Q: What does r²SCAN give for tetragonal Ge2PdSrZn (I-4m2, No. 119) (at the lattice parameters of SrMgPdGe2)?
A: The (ρλ)_c is 15.77 10⁻¹⁶ Ω m².

Q: What does PET-OMat-S (machine-learned potential) give for rhombohedral Pb5S4Te (R-3m, No. 166) ((11-20)-plane biaxial strain: +2%)?
A: The E_strain is 5.936 meV atom⁻¹ and the average in-plane stress (tensile positive) is 1.608 GPa.